First-principles data

Pd4Si [Cmmm]; LDA; density of states within about 0.2 eV of the Fermi energy 0.435 states/eV per atom
Hf3VC2Si2 [P3m1]; PBEsol+SOC; density of states within about 0.2 eV of the Fermi energy 0.485 states/eV per atom; largest atomic spin magnetic moment 0.332 Bohr magnetons; maximum absolute local orbital moment 0.002 Bohr magnetons
B2 CoFe [Pm-3m], -2.4% biaxial strain in the (110) plane; r2SCAN-L; density of states within about 0.2 eV of the Fermi energy 0.684 states/eV per atom; avg. Fermi velocity v_F 4.087 10⁵ m/s; spin polarization around the Fermi energy -58.44 %; largest atomic spin magnetic moment 2.807 Bohr magnetons; E_strained − E_unstrained 20.46 meV atom⁻¹; average in-plane normal stress (+ tensile, − compressive) -11.18 GPa [expt.: unstrained CoFe (CuZn type, Pm-3m): ordered moment = 3 μB (for Fe, ordered state)]
Ru5PdSi4 [P4/mmm], in the Ru5GeSi4 lattice; HSE06; density of states within about 0.2 eV of the Fermi energy 0.464 states/eV per atom
rutile RuO2, -0.75% equibiaxial strain in (001); HSE06; density of states within about 0.2 eV of the Fermi energy 0.178 states/eV per atom; E_strained − E_unstrained 1.817 meV atom⁻¹; average in-plane normal stress (+ tensile, − compressive) -3.805 GPa
Hf3FeRh2 [P4/mmm]; PBEsol; density of states within about 0.2 eV of the Fermi energy 0.737 states/eV per atom; spin polarization around the Fermi energy 14.95 %; G_Hill 42.56 GPa; Young's modulus E in the Hill approximation 118.6 GPa; single-crystal elastic constant C11 247.7 GPa; single-crystal elastic constant C12 116.7 GPa
CaFeO2 [P4/mmm]; r2SCAN+SOC; density of states within about 0.2 eV of the Fermi energy 0.300 states/eV per atom; largest atomic spin magnetic moment 3.330 Bohr magnetons; maximum absolute local orbital moment 0.023 Bohr magnetons
HfTa2N [P4/nmm], P = 2 GPa; HSE06; density of states within about 0.2 eV of the Fermi energy 0.448 states/eV per atom